r2SCAN meta-GGA gives the N interstitial in cubic diamond (C) (in the q = -1 charge state) a nearest-neighbor N–C distance of 1.27 Å, a bond-stretching force constant k between N and its nearest C neighbor of 63.2 eV/Å², a distance from N to each of its 2nd to 3rd closest C neighbors of 1.38 Å and a bond-stretching force constant between nitrogen and each of its 2nd to 3rd closest carbon atoms of 30.2 eV/Å².
HISS gives interstitial H in amorphous In-Ga-O with an In/Ga atomic ratio of 1/2 (sample #5, 180 atoms) (remark: a learned potential made the glass; the activation energy is too high, to judge by measurements) a long-range Em from the lowest-energy site in the +1 charge state of 1.49 eV.
optB88-vdW//rev-vdW-DF2 predicts that CH3O adsorbed on Mo(110) precovered with 1.7 PhEt per nm² (1.75 nm² cell, PhEt: ethylbenzene) (remark: the same calculation in rev-vdW-DF2 missed its lab check on clean surfaces; the search may have missed a lower arrangement of the layer) has a formation energy relative to CH₄(g), H₂O(g) and H₂(g) of -0.44 eV.
r2SCAN on r2SCAN+rVV10 geometries gives a surface N atom (bonded to H and 3 Ga; level with the adsorbate-free surface's top heavy atom) beside reacted EtOH (split into C2H5O (on Ga) and H (on N)) on bare GaN(10-10) (coverage 1.01 per nm²) (remark: other products may be lower) a Q_Bader of N (ground state) of -1.51 e and an atoms-in-molecules (AIM) charge on N with the core vacancy present and its charge counted of -1.33 e.
DD-r2SCAN gives Te incorporated on the O sublattice in m-ZrO₂ (4-fold Zr-coordinated O site, mean distance 2.21 Å, total magnetic moment 1 μB for q = +5 and 0 μB for q = +4, metastable configuration for q = +5) (remark: it has rearranged away from the named sites; one charge is never the lowest (negative U); an unsure charge correction) a mass-weighted displacement ΔQ between charge states +5 and +4 of 3.23 amu^½ Å and a maximum atomic displacement between charge states +5 and +4 of 0.21 Å.
r2SCAN+rVV10 predicts that the band of the rock of NH2 bonded to Mo (one mode per cell) at the reacting site after the step O-MoCl4* + NH3 → O-MoCl3(NH2)* + HCl (earlier: MoCl5 binds at O-H and loses Cl as HCl) on SiO₂(101) (α-cristobalite, 4.9 single silanols/nm²) (supercell cross-section 1.6 nm²) (remark: such values missed their lab check in r2SCAN+rVV10; the product may have lower forms) has a harmonic wavenumber of 759 cm-1 and an ω_harm (D in place of H) of 577 cm-1.
r2SCAN-D4/SMD//B3LYP-D4 gives the aqueous cleavage of the Si-Sb bond of SiH2(OH)-SbH2 (a cluster model of antimony-doped silicon) by OH⁻ (3 further explicit waters, etchant at 1 mol/L, associative path) (remark: this method missed its lab check) an activation free energy at 25 °C (largest rise from the reactants or any earlier minimum) of 53.5 kJ/mol and a log10 k (Eyring, per bond, k in s⁻¹, 25 °C, 1 M etchant) of 3.4.
HSE06 hybrid DFT gives CN-for-Se substitution in a suspended 2H-WSe₂ monolayer a most stable charge state for EF at midgap of 0.00 e, a maximum stable charge state of 1 e and a lower limit of the stable charge-state range of -1 e.
PBEsol + defect scattering theory predicts that Ar incorporated on the Al sublattice in NiAl intermetallic in Pm3̄m (remark: not checked against measurements) has a residual resistivity per atomic percent in the dilute limit of 11.7 μΩ cm per at.%.
PBE0-D3(BJ)/SMD//B3LYP-D4 predicts that aqueous Si-O scission with H₃PO₄ as the etching species (Si(OSiH₃)₂(OH)-OSiH₃ cluster for SiO₂) (explicit solvation by 3 further H2O, 1 mol dm⁻³ etchant, by an associative mechanism) (remark: this method missed its lab check; in ωB97M-V/SMD it lies below a neighboring minimum, so is no barrier from that side) has a Gibbs activation energy ΔG‡ of TS1 measured from the separate reactants (2 H transfers with formation of the Si-O bond, 25 °C) of 69.1 kJ/mol.
HSE06-D3//r2SCAN+rVV10 gives adsorbed SiH₂I₂ on hydroxylated anatase-TiO₂(001), 4.7 terminal OH/nm² (coverage 0.78 per nm², reacted: split into SiH2I (on O) and I (on Ti), 1 I-Si bond opened) (remark: not checked against measurements; the real surface's reconstruction is left out; other products may be lower) an adsorption energy with surface reaction, referenced to the gas-phase molecule (exothermic negative) of -1.40 eV.
a mean-field microkinetic model on optB88-vdW//rev-vdW-DF2 (worse than guessing on published processes) predicts that thermal ALD of Al3Ti on Al-terminated Al3Ti(110) from Ti(N(CH3)2)3Cp, then Al(CH3)3, then H2 (doses: 10 Pa for 2 s then 100 Pa for 10 s then 100 Pa for 10 s, with 5 s purges) (remark: this model missed its lab check; the model has no sink for the precursor's carbon, so any that stays limits growth; saturation is unsure, as dense layers rebuild the surface; no growth of Al3Ti, with solid TiC favoured; that may be false, as this functional puts deposition too far uphill; not yet steady) has a net growth per cycle (GPC) of Al at 200 °C of -0.030 atoms/nm² and a net growth per cycle (GPC) of Ti at 200 °C of 0.00 atoms/nm².